DFT results

Crystal  Space group  Case  Functional  Remark  Result
Al2Co3Nb  P4/mmm, #123  -  MS2  -  D(E) averaged from about 0.2 eV below to about 0.2 eV above EF 0.462 states/eV per atom
SrZn3Ga  I4mm  +1.5% biaxial strain in the (110) plane, other dimensions held  r2SCAN  -  ⟨dNN⟩ 2.740 Å; minimum first-shell distance around Ga 2.587 Å; longest Ga–neighbour distance in the first coordination sphere 2.614 Å
Al3Ga3InP7  R3m, #160  -  PET-OMAD-S (machine-learned potential)  -  volume 21.0 Å3/atom
MnRu2  P-3m1, #164  -  HISS  not the ground state  net spin moment 1.09 Bohr magnetons per atom